First-principles data

r2SCAN gives monoclinic Na3BN2 (space group P2_1/c) a specific heat at constant volume at 298 K of 1.07 kJ/(kg K).
r²SCAN+rVV10 predicts that C8H10K2N2Zn (space group C2/c) (remark: without LO-TO splitting) has a highest phonon wavenumber at q = 0 (without LO–TO splitting) of 3529 cm^-1.
HSE06 with spin–orbit coupling predicts that orthorhombic strontium aluminum silicide (Sr3Al2Si2) (space group Immm) has an intrinsic carrier concentration ni at T = 300 K of 2.2e+21 cm^-3, an intrinsic carrier concentration ni at T = 600 K of 2.1e+21 cm^-3 and an intrinsic carrier concentration ni at T = 900 K of 2.1e+21 cm^-3.
r²SCAN+rVV10 gives triclinic BaAg2SnSe3S (space group P1) a formation energy from the elements of -0.88 eV per atom.